PET-OMat-S (machine-learned potential) run on In3GaP4 (P-43m) finished: shear modulus (Hill average) = 33.65 GPa, Young's modulus (Hill average) = 85.58 GPa, elastic constant C11 = 92.21 GPa, elastic constant C12 = 47.58 GPa, elastic constant C44 = 44.32 GPa, Poisson's ratio (Hill average) = 0.272
MACE-MPA-0 (machine-learned potential) run on ZrNb₂CN₂ (P3̄m1) finished: shear modulus (Hill average) = 110.8 GPa, Young's modulus (Hill average) = 292.3 GPa, elastic constant C11 = 401.9 GPa, elastic constant C12 = 187.3 GPa, elastic constant C13 = 216.2 GPa, elastic constant C33 = 374.4 GPa
GFN1-xTB (tight binding) run on Ge₃C (P4̄m2) finished: shear modulus (Hill average) = 46.75 GPa, Young's modulus (Hill average) = 120.6 GPa, elastic constant C11 = 163.7 GPa, elastic constant C12 = 56.88 GPa, elastic constant C13 = 66.78 GPa, elastic constant C33 = 152.1 GPa
PET-OMat-S (machine-learned potential) run on KLaSi₄ (Pmmm) finished: shear modulus (Hill average) = 19.12 GPa, Young's modulus (Hill average) = 47.41 GPa
MACE-MPA-0 (machine-learned potential) run on In₆Sb₅N (P31m) finished: shear modulus (Hill average) = 19.55 GPa, Young's modulus (Hill average) = 51.65 GPa, elastic constant C11 = 72.49 GPa, elastic constant C12 = 39.15 GPa, elastic constant C13 = 29.99 GPa, elastic constant C33 = 89.05 GPa
GFN1-xTB (tight binding) run on InN (P63/mmc) finished: shear modulus (Hill average) = 26.35 GPa, Young's modulus (Hill average) = 72.88 GPa, energy relative to the wurtzite structure = 363.5 meV/atom, Poisson's ratio (Hill average) = 0.383
GFN1-xTB (tight binding) run on Ga₄Al₄NP₇ (Cm) finished: shear modulus (Hill average) = 37.66 GPa, Young's modulus (Hill average) = 95.83 GPa, Poisson's ratio (Hill average) = 0.272, Vickers hardness (empirical estimate) = 5.687 GPa, longitudinal speed of sound in a polycrystal = 6.244 km/s, transverse speed of sound in a polycrystal = 3.493 km/s
PBE run on GaP (P6₃mc), on the lattice of GaAs finished: shear modulus (Hill average) = 42.40 GPa, Young's modulus (Hill average) = 93.40 GPa, elastic constant C11 = 100.5 GPa, elastic constant C12 = 13.45 GPa, elastic constant C13 = 3.50 GPa [measured: unstrained GaP (F-43m): shear modulus = 56.5 GPa; unstrained GaP (zincblende, F-43m): Young's modulus = 142.9 GPa (isotropic polycrystal average)]
PET-OMAD-S (machine-learned potential) run on ordered Zr₀.₂Hf₀.₈N (Immm) finished: shear modulus (Hill average) = 153.8 GPa, Young's modulus (Hill average) = 385.7 GPa, Poisson's ratio (Hill average) = 0.254, longitudinal speed of sound in a polycrystal = 6.061 km/s, transverse speed of sound in a polycrystal = 3.481 km/s, elastic Debye temperature = 510.7 K
PET-OMat-S (machine-learned potential) run on MgCoO₂ (Pmmm) finished: shear modulus (Hill average) = 91.41 GPa, Young's modulus (Hill average) = 228.9 GPa
MACE-MPA-0 (machine-learned potential) run on PtNi7Si8 (Cm) finished: shear modulus (Hill average) = 70.74 GPa, Young's modulus (Hill average) = 185.7 GPa, Poisson's ratio (Hill average) = 0.313, longitudinal speed of sound in a polycrystal = 6.142 km/s, transverse speed of sound in a polycrystal = 3.207 km/s, elastic Debye temperature = 459.9 K
PET-OMat-S+D3(BJ) (machine-learned potential) run on ordered W₀.₂₅Mo₀.₇₅S₂ (P6̄m2) finished: shear modulus (Hill average) = 36.82 GPa, Young's modulus (Hill average) = 91.34 GPa, elastic constant C11 = 217.7 GPa, elastic constant C12 = 53.45 GPa, elastic constant C13 = 10.97 GPa, elastic constant C33 = 59.02 GPa
MACE-MPA-0 (machine-learned potential) run on Zr6NbGeO16 (C2) finished: shear modulus (Hill average) = 33.53 GPa, Young's modulus (Hill average) = 95.25 GPa, Poisson's ratio (Hill average) = 0.420, longitudinal speed of sound in a polycrystal = 6.458 km/s, transverse speed of sound in a polycrystal = 2.395 km/s, elastic Debye temperature = 358.9 K
CHGNet 0.3.0 (machine-learned potential) run on PrLiOS (P4/nmm) finished: shear modulus (Hill average) = 21.29 GPa, Young's modulus (Hill average) = 57.13 GPa, elastic constant C11 = 106.7 GPa, elastic constant C12 = 48.41 GPa, elastic constant C13 = 44.02 GPa, elastic constant C33 = 69.01 GPa
rigid-ion Morse (force field) run on ordered Mg₀.₅Zn₀.₅O (Pmm2) finished: shear modulus (Hill average) = 33.82 GPa, Young's modulus (Hill average) = 93.66 GPa
PET-OMat-S (machine-learned potential) run on MnFeNi₆ (P4/mmm) finished: shear modulus (Hill average) = 93.28 GPa, Young's modulus (Hill average) = 236.8 GPa, elastic constant C11 = 243.4 GPa, elastic constant C12 = 132.7 GPa, elastic constant C13 = 135.4 GPa, elastic constant C33 = 244.0 GPa